- AlZr2Si in P2_1/m: DFT-r2SCAN spectral reflectance R(λ) at 450 nm 47 %, spectral reflectance R(λ) at 550 nm 47 %, spectral reflectance R(λ) at 633 nm 48 %, spectral reflectance R(λ) at 650 nm 48 %
- Pt2AcLiSi2 in P-3m1: DFT-r2SCAN spectral reflectance R(λ) at 450 nm 45 %, spectral reflectance R(λ) at 550 nm 49 %, spectral reflectance R(λ) at 633 nm 48 %, spectral reflectance R(λ) at 650 nm 48 %
- GaY6P2S3 in C2/m: DFT-r2SCAN spectral reflectance R(λ) at 450 nm 27 %, spectral reflectance R(λ) at 550 nm 26 %, spectral reflectance R(λ) at 633 nm 33 %, spectral reflectance R(λ) at 650 nm 35 %
- Al3Mg4 in P6/mmm: DFT-r2SCAN spectral reflectance R(λ) at 450 nm 83 %, spectral reflectance R(λ) at 550 nm 88 %, spectral reflectance R(λ) at 633 nm 88 %, spectral reflectance R(λ) at 650 nm 88 %
- β-lithium aluminide: DFT-r2SCAN spectral reflectance R(λ) at 450 nm 69 %, spectral reflectance R(λ) at 550 nm 63 %, spectral reflectance R(λ) at 633 nm 64 %, spectral reflectance R(λ) at 650 nm 64 %
- SnGa2In2 in C2/m: DFT-r2SCAN spectral reflectance R(λ) at 450 nm 82 %, spectral reflectance R(λ) at 550 nm 81 %, spectral reflectance R(λ) at 633 nm 81 %, spectral reflectance R(λ) at 650 nm 80 %
- Ir6MgSi4 in P-6m2: DFT-r2SCAN spectral reflectance R(λ) at 450 nm 45 %, spectral reflectance R(λ) at 550 nm 48 %, spectral reflectance R(λ) at 633 nm 50 %, spectral reflectance R(λ) at 650 nm 51 %
- Sc3N2 in P-3m1: DFT-r2SCAN spectral reflectance R(λ) at 450 nm 20 %, spectral reflectance R(λ) at 550 nm 39 %, spectral reflectance R(λ) at 633 nm 50 %, spectral reflectance R(λ) at 650 nm 51 %
- AlAu3Pd3 in Cmmm: DFT-r2SCAN spectral reflectance R(λ) at 450 nm 51 %, spectral reflectance R(λ) at 550 nm 56 %, spectral reflectance R(λ) at 633 nm 59 %, spectral reflectance R(λ) at 650 nm 59 %
- CrInSe2 in R3m: DFT-r2SCAN spectral reflectance R(λ) at 450 nm 40 %, spectral reflectance R(λ) at 550 nm 42 %, spectral reflectance R(λ) at 633 nm 40 %, spectral reflectance R(λ) at 650 nm 39 %
- Sc8PSe3S4 in R-3m: DFT-r2SCAN spectral reflectance R(λ) at 450 nm 13 %, spectral reflectance R(λ) at 550 nm 36 %, spectral reflectance R(λ) at 633 nm 54 %, spectral reflectance R(λ) at 650 nm 56 %
- HfTi2Se6 in P-31m: r2SCAN+rVV10 spectral reflectance R(λ) at 450 nm 27 %, spectral reflectance R(λ) at 550 nm 37 %, spectral reflectance R(λ) at 633 nm 48 %, spectral reflectance R(λ) at 650 nm 48 %